Simulation summary

RPBE on rescaled r2SCAN geometries run on Rh (Fm-3m, cubic), freestanding (111) thin film (t = 0.66 nm), 3 atomic planes, ordered array of 8 H adatoms per nm² on the upper surface (remark: functionals differ widely on its moments) finished: largest local magnetic moment on any atom = 0.00 μ_B
RPBE on rescaled r2SCAN geometries run on RuAl (Pm-3m, cubic), freestanding (110) thin film (t = 1.05 nm), 5 atomic planes, ordered array of 7.9 F adatoms per nm² on the upper surface (remark: functionals differ widely on its moments) finished: largest local magnetic moment on any atom = 0.00 μ_B
RPBE on rescaled PBEsol geometries run on Co (Fm-3m, cubic), freestanding (111) thin film (t = 1.2 nm), 6 ML thick finished: largest local magnetic moment on any atom = 1.77 μ_B, min. on-site moment μ_min (negative if antiparallel to μ_max) = 1.70 μ_B, net total of the atom-resolved magnetic moments (6-atom cell) = 10.38 μ_B